At the r²SCAN level, H_i near the a-ZrO₂/a-Al₂O₃ interface (within amorphous Al₂O₃, 1.4 Å off interface 2, attached to 1 O in charge state q = +1, to 1 Zr in charge state q = -1) (remark: one site in one model; shallow levels aren't counted; includes a wider rearrangement of the stack; its depth differs with its charge) shows a stable charge state at the VBM of amorphous ZrO₂ of 1 e and a stable charge state with the Fermi level at the conduction band minimum of a-ZrO₂ of -1 e.